First-principles data

Formula & System & Functional & Remark & ¹⁴N Fermi contact hyperfine constant [MHz] & ¹⁴N dipolar HFCC A$_{dip}$ (A∥ = A$_{iso}$ + 2A_dip) [MHz] & ¹⁴N quadrupole coupling constant e²qQ/h [MHz] & net unpaired spin inside the atomic Voronoi polyhedron [electrons] \\
\hline
wurtzite AlN & O$_{\mathrm{N}}$–S$_{\mathrm{N}}$, charge +1, spin 1/2, about C1 symmetry, nucleus: N with 4 Al at 1.86 to 1.89 Å, 3.29 Å from the atom with the most spin & PBEsol on HSE06 geometries & this charge is never the stable one & 28.9 & 2.41 & -0.17 & 0.061 \\